Computed values

1. Mg2Ag3In (space group Cmmm): r2SCAN colour CIELAB (L*) 87, colour CIELAB (a*) -1, colour CIELAB (b*) -5, colour CIELAB (C*) 5
2. C7H15NO10Zn (space group P-1): HSE06 computed band gap 4.60 eV
3. Fe3 Sc1 Ta2 (space group P4/mmm): r2SCAN with spin–orbit coupling magnetic anisotropy constant 2.99 MJ/m³, magnetic anisotropy energy 0.55 meV per magnetic atom
4. Cl1 Hg3 O4 P1 (space group P213): r2SCAN electrons per atom (filled shells, Hg 5d) 9.9, band centre from the valence band top (filled shells, Hg 5d) -5.27 eV, electrons per atom (filled shells, P 3p) 1.0, band centre from the valence band top (filled shells, P 3p) -4.99 eV, electrons per atom (filled shells, O 2p) 5.1, band centre from the valence band top (filled shells, O 2p) -2.95 eV
5. Cr1 Ga2 (space group P4/mmm): r2SCAN states at the Fermi level per eV per atom of its element (Cr 3d) 0.86, states at the Fermi level per eV per atom of its element (Ga 4s) 0.071, states at the Fermi level per eV per atom of its element (Ga 4p) 0.23
6. Co4 Rh1 Ta1 (space group F-43m): r2SCAN sizes of spin moments (with spin-orbit coupling, Ta) 0.35 μB, sizes of spin moments (with spin-orbit coupling, Co) 1.87 μB, sizes of spin moments (with spin-orbit coupling, Rh) 0.56 μB, net spin moment (with spin-orbit coupling) 7.11 μB per formula unit
7. C2 Ge1 N1 Nb4 (space group P-6m2): r2SCAN nearest neighbours (Nb–C) 2.16 Å, nearest neighbours (Nb–N) 2.33 Å, nearest neighbours (Nb–Ge) 2.77 Å
8. Al1 Mg3 Sb3 (space group Pnma): r2SCAN electron density of states mass 0.76 m_e, effective density of conduction states at 300 K 1.7e+19 per cm³, distance to the next conduction band 0.00 eV, hole mass 0.33 m_e, hole density of states mass 0.58 m_e, effective density of valence states at 300 K 1.1e+19 per cm³
9. Fe1 Mg4 Rh5 (space group P4/mmm): r2SCAN reflectance (450 nm) 55 %, reflectance (550 nm) 54 %, reflectance (633 nm) 56 %, reflectance (650 nm) 57 %
10. F19 O5 V6 (space group P1): r2SCAN+U+rVV10 nearest neighbours (V–O) 1.60 Å, nearest neighbours (V–F) 1.73 Å
11. Ca1 Mn2 O6 Y1 (space group Pmn21): r2SCAN+U log moment slope with log volume 0.45, hydrostatic bulk modulus 187 GPa
12. Gd1 O4 V2 (space group C2): r2SCAN+U log moment slope with log volume 0.10, hydrostatic bulk modulus 166 GPa
13. Al4 Ga1 Zn7 (space group P-3m1): r2SCAN electrons per atom (filled shells, Al 3p) 2.7, band centre from the Fermi level (filled shells, Al 3p) -4.58 eV
14. Au5 Cu2 Mn1 (space group Pbam): r2SCAN sizes of spin moments (with spin-orbit coupling, Mn) 4.18 μB
15. F7 Na3 Rh1 (space group Cm): r2SCAN shifted to the HSE06 gap refractive index at 589 nm (at 25° from c) 1.59, refractive index at 589 nm (along b) 1.73, refractive index at 589 nm (at 54° from a) 2.37
16. Ga3 In1 Te4 (space group P63mc): r2SCAN+rVV10 electrons per atom (filled shells, In 5s) 1.1, band centre from the valence band top (filled shells, In 5s) -6.13 eV, electrons per atom (filled shells, In 5p) 1.8, electrons per atom (filled shells, Ga 4s) 1.2, band centre from the valence band top (filled shells, Ga 4s) -7.02 eV, electrons per atom (filled shells, Ga 4p) 1.9
17. Br1 Cr2 I1 S2 (space group Pmm2): r2SCAN+rVV10 sizes of spin moments (with spin-orbit coupling, Cr) 2.79 μB, net spin moment (with spin-orbit coupling) 6.00 μB per formula unit
18. Ce1 Mn2 O6 Sn1 (space group R3): r2SCAN+U shifted to the HSE06 gap refractive index at long wavelengths 2.13, electronic permittivity 4.55, refractive index at 589 nm 2.29, birefringence at long wavelengths 0.056, birefringence at 589 nm 0.075, onset of direct absorption at 1 per μm 2.62 eV
19. IrPdSn2 (space group Pmc21): r2SCAN width of hyperbolic range 0.00 eV, mean interband ε2 from 800 to 2500 nm 39
20. SrCuSi (space group P63/mmc): r2SCAN interband ε2 (0.5 eV) 1.3, interband ε2 (0.75 eV) 4.6, interband ε2 (1 eV) 23, interband ε2 (1.25 eV) 31, interband ε2 (1.5 eV) 17, interband ε2 (2 eV) 7.3
21. C15H8Br2O3 (space group P-1): HSE06 computed least direct gap 3.08 eV, computed band gap with spin-orbit coupling 3.02 eV
22. niobium disulphide (NbS2) (space group R-3m): r2SCAN+rVV10 elastic constant (C11) 157 GPa, elastic constant (C12) 40.5 GPa, elastic constant (C13) 11.5 GPa, elastic constant (C33) 50.9 GPa, elastic constant (C44) 6.4 GPa, elastic constant (C14) 0.0 GPa
23. Al1 Er1 (space group Pbcm): r2SCAN reflectance (450 nm) 51 %, reflectance (550 nm) 55 %, reflectance (633 nm) 57 %, reflectance (650 nm) 58 %
24. Ir2 Pd1 S4 (space group Pnma): r2SCAN electrons per atom (filled shells, Pd 4d) 8.9, band centre from the valence band top (filled shells, Pd 4d) -2.76 eV, electrons per atom (filled shells, Ir 5d) 7.6, band centre from the valence band top (filled shells, Ir 5d) -2.91 eV, electrons per atom (filled shells, S 3p) 4.4, band centre from the valence band top (filled shells, S 3p) -4.40 eV
25. potassium hexabromostannate (K2SnBr6) (space group P4/mnc): r2SCAN+rVV10 mean Bader charge (K) 0.88 e, mean Bader charge (Sn) 1.79 e, mean Bader charge (Br) -0.59 e
26. Br2 O2 Pb2 Zn1 (space group C2/m): r2SCAN+rVV10 shifted to the HSE06 gap refractive index at 589 nm (nearly perpendicular to the ab plane) 2.30, refractive index at 589 nm (along b) 2.37, refractive index at 589 nm (at 9° from a) 2.45
27. Ba4 Ce1 O12 Pd3 (space group C2/m): r2SCAN mean Bader basin volume (Ba) 23.3 Å³, mean Bader basin volume (Ce) 14.7 Å³, mean Bader basin volume (Pd) 10.7 Å³, mean Bader basin volume (O) 13.2 Å³
28. TlLa2ScO6 (space group P21/c): r2SCAN with spin–orbit coupling r2SCAN gap with the coupling 3.20 eV
29. Cu3Au-type MnPd3: r2SCAN absorption of a small sphere in water (400 to 700 nm) 16 μm²/μm³, absorption of a small sphere in water (700 to 1350 nm) 4.6 μm²/μm³
30. Cu2 Nb1 Sn4 Ti1 (space group P4mm): r2SCAN mean Bader charge (Ti) 1.22 e, mean Bader charge (Nb) 0.81 e, mean Bader charge (Cu) -0.28 e, mean Bader charge (Sn) -0.37 e
31. cuprosklodowskite (CuU2Si2O10(OH)2·6H2O): r2SCAN energy of formation -1.82 eV per atom
32. Cu1 Na1 S2 Se1 Zr1 (space group Cmcm): r2SCAN electron mass (along a) 0.31 m_e, electron mass (along b) 5.8 m_e, electron mass (along c) 6.5 m_e